Crystal; Space group; Functional; Calculated electronic band gap [eV]
C3H7PO2; P-1; DD-PBE0; 7.62